## alpha-diplatinum silicide
PBE results
resistivity–mean free path product in the basal plane: 17.65 10⁻¹⁶ Ω m²
c-axis resistivity scaling figure of merit (ρ0λ): 6.553 10⁻¹⁶ Ω m²